Calculated properties

HSE06 hybrid DFT run on F5 Hf1 Rb1 in #64, point defect Sr_Rb (remark: further charges may be stable) finished: (+/0) level relative to the valence band maximum = 8.38 eV, (+/0) level's depth below the conduction band minimum = 0.73 eV